Calculated properties

[r²SCAN on r²SCAN+rVV10 geometries] clean monoclinic HfO2(-111) slab, surface Hf atom (bonded to 6 O, and to Cl of the adsorbate; 1.0 Å below the adsorbate-free surface's top heavy atom; one of 2 alike) beside intact adsorbed MoO2Cl2, adsorbed at an areal density of 0.76/nm²: ground-state Bader charge of Hf = 2.61 e, Bader charge on core-ionised Hf, counting the hole's positive charge = 2.73 e, full span of initial-state Hf 4f7/2 XPS shifts within the set of like atoms (highest − lowest) = 0.10 eV